Task: estimate the r2SCAN result for MnPb2 [I4/mcm] (+1.5% shear strain between [110] and [001]) (remark: without LO-TO splitting).
Answer: highest phonon wavenumber at q = 0 (without LO–TO splitting) 159 1/cm

Q: What does r2SCAN give for KSr2O6I [#148] (-1.5% biaxial strain in the (11-20) plane)?
A: The ε_s is 10.